Within rev-vdW-DF2, the AlH₂(CH₃)* → AlH(CH₃)* + H* step on the (001) face of Al/Cu-terminated η2-CuAl, indexed with b < c < a is found to have an Al–H distance in the transition state, breaking bond of 2.45 angstrom, an abs(ν_imag) at the TS, rigid slab of 346 cm^-1, a net adsorbate charge at the transition state from Bader analysis of -0.10 e and a ΔE_ZPE‡ for the forward reaction of -0.07 eV.
the reaction AlH3(N(CH3)3)* → AlH2(N(CH3)3)* + H* on Al-terminated γ-TiAl(110) precovered with 3.7 N(CH3)2 per nm² (simulation cell of 1.37 nm² in the surface plane) was studied in rev-vdW-DF2 (remark: the layer rearranges into a higher form than its reference, and a lower one may exist), where its Al–H distance in the transition state, breaking bond equals 2.34 angstrom, its abs(ν_imag) at the TS, rigid slab equals 414 cm^-1, its net adsorbate charge at the transition state from Bader analysis equals -1.48 e and its ΔE_ZPE‡ for the forward reaction equals -0.02 eV.
Within rev-vdW-DF2, AlH(CH₃)₂* → Al(CH₃)₂* + H* on Ir-precovered Al/Ir-terminated IrAl(110) (15.6 Ir/nm²) (simulation cell of 1.02 nm² in the surface plane) is found to have an Al–H distance in the transition state, breaking bond of 2.85 angstrom, an abs(ν_imag) at the TS, rigid slab of 450 cm^-1, a net adsorbate charge at the transition state from Bader analysis of 1.09 e and a ΔE_ZPE‡ for the forward reaction of -0.06 eV.
Within rev-vdW-DF2, dissociation of adsorbed AlH(CH₃)Cl into Al(CH₃)Cl* and H* on Al-terminated Ni₂Al₃(101̄1) is found to have an Al–H distance in the transition state, breaking bond of 3.22 angstrom, an abs(ν_imag) at the TS, rigid slab of 47 cm^-1, a net adsorbate charge at the transition state from Bader analysis of -1.37 e and a ΔE_ZPE‡ for the forward reaction of -0.03 eV.